Computed values

Within r2SCAN+U+rVV10, Cs₂I₆MnNa [P-3m1] is found to have an abs(m_spin) on Mn (SOC) of 4.43 μB and a net spin moment with SOC of 4.08 μB per formula unit.

As₄Ba₃Ge [Pnma] was studied in r2SCAN+rVV10, where its dNN(Ge–As) equals 2.38 Å, its distance between nearest arsenic atoms equals 2.55 Å and its dNN(Ba–As) equals 3.15 Å.

Within DFT-r2SCAN, CuInNbRh [F-43m] is found to have an average volume per atom of 15.8 Å^3/atom.

Zr4C2SbP [P-6m2] was studied in DFT-r2SCAN, where its normalized first moment of the occupied Sb 5p projected density of states about EF equals -3.49 eV, its P 3p electron count per atom (filled states) equals 3.8 and its normalized first moment of the occupied P 3p projected density of states about EF equals -3.01 eV.